DFT results

GW (G₀W₀@r2SCAN) gives monoclinic Mg6Se5S (space group C2/m) a calculated E_gap of 3.66 eV.